Computed values

Q: What does PBE give for a neutral Ni vacancy in Ni3In (Pm-3m) (32-atom cell)?
A: The average outward relaxation of the first-neighbor shell around the defect is -0.001 Å and the maximum host-atom displacement is 0.133 Å.

Q: What does r²SCAN give for a neutral In-site vacancy (site 3 of 3) in In3AlN4 (P3m1) (32-atom simulation cell)?
A: The average outward relaxation of the first-neighbor shell around the defect is 0.172 Å and the maximum host-atom displacement is 0.302 Å.

Task: estimate the PBEsol result for a neutral P-site vacancy (site 6 of 6) in GaAl5P6 (Pm) (24-atom simulation cell).
Answer: average outward relaxation of the first-neighbor shell around the defect -0.156 Å and maximum host-atom displacement 0.417 Å

Task: estimate the r²SCAN result for a neutral Si vacancy in willemite-II Si3N4 (I-43d) (28-atom cell).
Answer: average outward relaxation of the first-neighbor shell around the defect 0.132 Å and maximum host-atom displacement 0.151 Å

Task: estimate the PBE result for a neutral Li vacancy (site 3 of 5) in Li5CuCl6 (P3m1) (36-atom cell).
Answer: average outward relaxation of the first-neighbor shell around the defect 0.172 Å and maximum host-atom displacement 0.875 Å

Task: estimate the PBEsol result for a neutral Se-site vacancy in PbMgSeTe (R3m) (28-atom simulation cell).
Answer: average outward relaxation of the first-neighbor shell around the defect -0.019 Å and maximum host-atom displacement 0.347 Å

Task: estimate the PBE result for a neutral Ni-site vacancy in RuCoNi2Si8 (P4/mmm) (24-atom simulation cell).
Answer: average outward relaxation of the first-neighbor shell around the defect -0.023 Å and maximum host-atom displacement 0.276 Å

Task: estimate the PBEsol result for a neutral Mn-on-Co antisite in MnCoGa2 (I4/mmm) (32-atom cell).
Answer: average outward relaxation of the first-neighbor shell around the defect 0.004 Å and maximum host-atom displacement 0.031 Å

Q: What does PBE give for a neutral Zn-site vacancy (next to 3 S and 1 Se) in Cd3Zn2S4Se (Cm) (30-atom simulation cell)?
A: The average outward relaxation of the first-neighbor shell around the defect is 0.019 Å and the maximum host-atom displacement is 0.331 Å.

Q: What does PBEsol give for a neutral P vacancy in In3PAs2 (P3m1) (24-atom cell)?
A: The average outward relaxation of the first-neighbor shell around the defect is -0.205 Å and the maximum host-atom displacement is 0.703 Å.

Task: estimate the r²SCAN result for a neutral Al vacancy in B2 IrAl (Pm-3m) (64-atom cell).
Answer: average outward relaxation of the first-neighbor shell around the defect 0.016 Å and maximum host-atom displacement 0.068 Å

Q: What does PBEsol give for a neutral Br vacancy in Zn2PBr (R3m) (28-atom cell)?
A: The average outward relaxation of the first-neighbor shell around the defect is -0.625 Å and the maximum host-atom displacement is 1.462 Å.

Q: What does PBEsol give for a neutral W-site vacancy in WMo2Si6 (C222) (36-atom simulation cell)?
A: The average outward relaxation of the first-neighbor shell around the defect is -0.078 Å and the maximum host-atom displacement is 0.129 Å.

Task: estimate the PBE result for a neutral Al-on-Sc antisite defect (site 1 of 2) in Sc2GaAlO6 (R3) (40-atom simulation cell).
Answer: average outward relaxation of the first-neighbor shell around the defect -0.121 Å and maximum host-atom displacement 0.157 Å

Task: estimate the PBE+D3(BJ) result for a neutral S vacancy (next to 3 Tl) in TlGaSSe (P3m1) (32-atom cell).
Answer: average outward relaxation of the first-neighbor shell around the defect -0.151 Å and maximum host-atom displacement 1.025 Å

Q: What does PBEsol give for a neutral N-site vacancy (next to 1 Mo and 3 W) in WMoN2 (P3m1) (36-atom simulation cell)?
A: The average outward relaxation of the first-neighbor shell around the defect is -0.102 Å and the maximum host-atom displacement is 0.198 Å.

Task: estimate the PBEsol result for a neutral Ti-site vacancy in TiNiSi2 (P4/mmm) (32-atom simulation cell).
Answer: average outward relaxation of the first-neighbor shell around the defect -0.116 Å and maximum host-atom displacement 0.124 Å

Task: estimate the rev-vdW-DF2 result for a neutral Te-site vacancy (next to 3 Sb) in GeSb2Te4 (R3m) (28-atom simulation cell).
Answer: average outward relaxation of the first-neighbor shell around the defect -0.112 Å and maximum host-atom displacement 0.177 Å

Task: estimate the PBEsol result for a neutral P-site vacancy in Au2PbP2 (Cmcm) (30-atom simulation cell).
Answer: average outward relaxation of the first-neighbor shell around the defect -0.016 Å and maximum host-atom displacement 1.606 Å

Q: What does PBEsol give for a neutral Mg-site vacancy in wurtzite MgO (48-atom simulation cell)?
A: The average outward relaxation of the first-neighbor shell around the defect is 0.233 Å and the maximum host-atom displacement is 0.316 Å.

Q: What does PBE+D3(BJ) give for a neutral S vacancy (site 1 of 3) in TaMoS3Te (P3m1) (24-atom cell)?
A: The average outward relaxation of the first-neighbor shell around the defect is -0.009 Å and the maximum host-atom displacement is 0.056 Å.

Task: estimate the PBEsol result for a neutral Fe-site vacancy (next to 8 Fe) in Fe5Co3 (Im-3m) (32-atom simulation cell).
Answer: average outward relaxation of the first-neighbor shell around the defect -0.070 Å and maximum host-atom displacement 0.070 Å

Task: estimate the LDA result for a neutral Ta-on-Ti antisite defect in Ti2TaRu3 (P4/mmm) (24-atom simulation cell).
Answer: average outward relaxation of the first-neighbor shell around the defect 0.017 Å and maximum host-atom displacement 0.024 Å

Task: estimate the PBE+D3(BJ) result for a neutral S-site vacancy (next to 2 Si and 1 Sn) in SnSiS2Se2 (Pm) (24-atom simulation cell).
Answer: average outward relaxation of the first-neighbor shell around the defect -0.100 Å and maximum host-atom displacement 1.325 Å

Task: estimate the PBE result for a neutral Ta-site vacancy in TaC (I4/mmm) (32-atom supercell at -1.6% (001) epitaxial strain).
Answer: average outward relaxation of the first-neighbor shell around the defect 0.005 Å and maximum host-atom displacement 0.066 Å

Q: What does r²SCAN give for a neutral Si-on-Ti antisite defect in TiPtSi (Pnma) (24-atom simulation cell)?
A: The average outward relaxation of the first-neighbor shell around the defect is 0.011 Å and the maximum host-atom displacement is 0.213 Å.

Q: What does PBE+D3(BJ) give for a neutral Se vacancy (site 3 of 3) in WMoSe3Te (P3m1) (24-atom cell)?
A: The average outward relaxation of the first-neighbor shell around the defect is -0.076 Å and the maximum host-atom displacement is 0.090 Å.

Task: estimate the PBEsol result for a neutral Sb vacancy in K2Sb2ZrS6 (P-3) (33-atom cell).
Answer: average outward relaxation of the first-neighbor shell around the defect 0.272 Å and maximum host-atom displacement 0.543 Å

Q: What does PBE give for a neutral Ge-site vacancy (7-fold site) in Pt4Ge3Si3 (P-6m2) (30-atom simulation cell)?
A: The average outward relaxation of the first-neighbor shell around the defect is -0.130 Å and the maximum host-atom displacement is 0.173 Å.

Task: estimate the PBE result for a neutral N-site vacancy (next to 3 Hf and 3 Ti) in HfZrTi2N4 (R-3m) (32-atom simulation cell).
Answer: average outward relaxation of the first-neighbor shell around the defect 0.058 Å and maximum host-atom displacement 0.090 Å

Task: estimate the PBE result for a neutral W-site vacancy in TiW (Cmmm) (32-atom simulation cell).
Answer: average outward relaxation of the first-neighbor shell around the defect -0.101 Å and maximum host-atom displacement 0.196 Å

Task: estimate the PBE result for a neutral Lu-on-Ba antisite defect in double perovskite Ba2LuNbO6 (30-atom simulation cell).
Answer: average outward relaxation of the first-neighbor shell around the defect -0.059 Å and maximum host-atom displacement 0.581 Å